Within DFT (r2SCAN), orthorhombic Ta6Cr5Fe (Immm) is found to have a m(Fe) of -0.48 Bohr magnetons. Within DFT (r2SCAN), Mn2Pd9In (P4/mmm) is found to have a m(Mn) of 4.17 Bohr magnetons.